First-principles data

compound	symmetry	case	theory	remark	ΔE_f [eV atom⁻¹]	lab value
TaWMo	Fmm2	-	rev-vdW-DF2	doubtful: it includes the strain energy of another functional's geometry	-0.08	-
AlInB4N6	P3m1	-	HSE06 hybrid DFT	-	-0.50	-
Nb6Mo5Ru intermetallic	Immm	-	r2SCAN meta-GGA	-	-0.19	-
VTi2Si2Ge	Cmmm	-	DFT-LDA	doubtful: it includes the strain energy of another functional's geometry	-0.46	-
Zn8HgCdSe6Te4	C2	-	HSE06 hybrid DFT	-	-0.69	-
hafnium titanium sulfide (HfTiS4)	C2/m	ultrathin sheet, 1L nanosheet	r2SCAN+rVV10	-	-1.65	-
PtHf2S2TeSe3	Cm	-	PET-OMat-S (machine-learned potential)	doubtful: it includes the strain energy of another functional's geometry	-0.94	-
francium thallium rhodium fluoride (Fr2TlRhF6)	Fm-3m	-	r2SCAN+SOC	-	-2.37	-
platinum palladium arsenide (PtPd8As2)	C2/m	-	MACE-MPA-0 (machine-learned potential)	-	-0.23	-
Ti2PdNi2 intermetallic	P4/mbm	-	r2SCAN meta-GGA	-	-0.51	-
vanadium zinc nitride (V2ZnN)	P63/mmc	-	r2SCAN+rVV10	-	-0.78	-
magnesium aluminum boride (MgAl2B6)	P6/mmm	-	r2SCAN+D4	doubtful: it includes the strain energy of another functional's geometry	-0.16	-
iron silicide (Fe11Si)	Cmmm	-	rMS-RPBEl	doubtful: it includes the strain energy of another functional's geometry	-0.10	-
Pb2CGe	R3m	-	DFT (PBEsol)	-	1.03	-
yttrium scandium hafnium nitride (YSc2Hf3N6)	C2/m	-	r2SCAN meta-GGA	-	-2.05	-
B4PAsBiSb	Pm	-	HSE06 hybrid DFT	-	0.28	-
Sc4Ni6SnGe3	Pm	-	r2SCAN meta-GGA	-	-0.64	-
Mn3ReAl2	Amm2	-	MACE-MPA-0 (machine-learned potential)	-	-0.26	-
tin germanide (SnGe3)	R-3	-	BLYP	doubtful: it includes the strain energy of another functional's geometry	0.24	-
strontium aluminum hydride (SrAl2H2)	P-3m1	-	vdW-DF-C09	doubtful: it includes the strain energy of another functional's geometry	-0.44	-
Pd2Au2Bi intermetallic	P4/mbm	-	DFT (PBEsol)	-	-0.08	-
potassium bismuth telluride (KBiTe2)	R-3m	-	r2SCAN meta-GGA	-	-0.73	-
Zn4Lu3YP4O4	Pm	-	MACE-MPA-0+D3(BJ) (machine-learned potential)	-	-1.98	-
alpha-PbO2-type SnO2	-	-	DFT-LDA	doubtful: it includes the strain energy of another functional's geometry	-1.86	SnO2 (tetragonal, P42/mnm): formation enthalpy -577.63 kJ/mol (298 K)